Calculated properties

| Compound | Symmetry | Functional | Remark | Mixing energy relative to Ga4NPAs2 and Al4NPAs2 in the I-42m structure [meV atom⁻¹] |
|---|---|---|---|---|
| monoclinic Ga2Al2NPAs2 | No. 5 | WC | doubtful: it includes the strain energy of another functional's geometry | -0.084 |